Simulation summary

formula, theory, remark, "ΔE_seg (reference: most stable solute site in bulk Ag, negative = segregation favored) [eV]"
chlorine diffusion along the Σ5 (310)[001] symmetric tilt grain boundary in fcc silver, RPBE, the same calculation in r2SCAN missed its lab check, -0.63